Simulation summary

According to DFT (LDA), intermetallic TiNbGa₂ (Pmmm) ((001)-plane biaxial strain: -2.25%, cell clamped out of plane) has a lowest Γ-point phonon frequency excluding acoustic modes (imaginary reported as negative) of 108.8 cm^-1.